YPd4Sn3 (Pm, No. 6) / r²SCAN / EFG tensor eigenvalue Vzz for Y: -5.03 ×10²¹ V/m² / electric field gradient asymmetry η at the yttrium nucleus: 0.95
Sc2SbTe (R3m, No. 160) / r²SCAN+rVV10 / DOS at EF with SOC: 0.76 per eV per atom